GGA-PBEsol gives a neutral Si vacancy (4-fold site) in Y2Ni4AlSi3 [P-4m2] (30-atom cell, from the pure elements) a formation enthalpy of 3.61 eV.

BLYP predicts that a silver atom occupying a rhodium lattice site (Ag_{Rh}) (8-fold site) in tetragonal Ni1 Rh3 Zn4 [P4/mmm, no. 123] (1 out of 12) (remark: doubtful: it includes the strain energy of another functional's geometry) has a ΔE_sub of 0.25 eV.